First-principles data

Calculations on a Ga atom (bonded to 4 O; 3.56 Å from the defect) at interstitial H (charge +1; as a hydroxyl; nearest metals Ga at 2.4 Å, Ga at 2.5 Å, Ga at 2.6 Å, Ga at 2.8 Å and Ga at 3.1 Å) in a-InGaO (In:Ga = 1:5) with DFT (r2SCAN) (remark: not checked against measurements; a learned potential made the glass; includes a lasting rearrangement of the glass; without the cell's charged background, about 0.2 eV higher per unit of positive charge; with the core hole its sign may differ) yield an initial-state Ga 1s binding-energy shift (relative to its element's mean in the defect-free film) of -0.03 eV and an initial-state Ga 1s binding-energy shift (relative to the same atom without the defect) of 0.12 eV.